First-principles data

Compound & Space group & Theory & Surface energy [J/m²] \\
\hline
FeCo4Ni2CuB4(10-3) surface & Pm & r²SCAN & 2.7 \\
MoTc$_{2}$Ge(112) surface & P4$_{2}$/mmc & r²SCAN & 1.9 \\